The point defect B_i (q = 0) in hexagonal BaGe4Rh6 [P-6m2, no. 187] (33-atom supercell, referenced to the pure elements) was studied in HSE06 hybrid DFT (remark: doubtful: it includes the strain energy of another functional's geometry), where its ΔEf equals 0.64 eV.

Within HSE06 hybrid DFT, the point defect O_i (q = 0) in rhombohedral ordered Ba0.5Sr0.5SeO3 [R-3, no. 148] (30-atom supercell, referenced to the pure elements) is found to have a ΔEf of -0.87 eV.

Within r2SCAN+rVV10, the point defect Sn_Si (q = 0) (site 2 of 9) in monoclinic ordered Sn0.4375Si0.5625 [Cm, no. 8] (Si-rich case, periodic cell with 48 atoms) (remark: doubtful: it includes the strain energy of another functional's geometry) is found to have a ΔEf of -0.37 eV.

The point defect Al_Mg (q = 0) in orthorhombic Al2InMgSr [Imm2, no. 44] (25-atom supercell, referenced to the pure elements) was studied in DFT (PBEsol), where its ΔEf equals 0.07 eV.

Within HSE06 hybrid DFT, the point defect V_Be (q = 0) in monoclinic BeCdHgTe3 [Cm, no. 8] (36-atom supercell, referenced to the pure elements) (remark: doubtful: it includes the strain energy of another functional's geometry) is found to have a ΔEf of 2.50 eV.

A neutral In vacancy (site 2 of 3) in In5P3Sb2 [C2] (30-atom cell, from the pure elements) was studied in DFT (PBEsol), where its ΔEf equals 2.88 eV.

The point defect P_Ag (q = 0) in monoclinic AgAuK4P2 [C2/m, no. 12] (32-atom supercell, referenced to the pure elements) was studied in HSE06 hybrid DFT (remark: doubtful: it includes the strain energy of another functional's geometry), where its ΔEf equals 0.92 eV.

The point defect Fe_Cl (q = 0) (1-fold site) in orthorhombic Cl4Fe [Cmmm, no. 65] (Cl-rich case, periodic cell with 30 atoms) was studied in MACE-MPA-0 (machine-learned potential) (remark: doubtful: it includes the strain energy of another functional's geometry), where its ΔEf equals 2.57 eV.

The point defect H_i (q = 0) in hexagonal BrLa5Sb3 [P6_3/mcm, no. 193] (36-atom supercell, referenced to the pure elements) was studied in DFT (PBEsol), where its ΔEf equals -0.21 eV.

Within r2SCAN+D3(BJ)-ATM, the point defect V_Cd (q = 0) in trigonal AgCdLaP2 [P3m1, no. 156] (45-atom supercell, referenced to the pure elements) is found to have a ΔEf of 2.33 eV.

The point defect Sb_i (q = 0) in triclinic Al3In3P4Sb2 [P1, no. 1] (48-atom supercell, referenced to the pure elements) was studied in DFT-LDA (remark: doubtful: it includes the strain energy of another functional's geometry), where its ΔEf equals 2.25 eV.

Within DFT (PBEsol), a neutral Li interstitial in RbLiHgF6 [P312] (27-atom cell, from the pure elements) is found to have a ΔEf of -5.91 eV.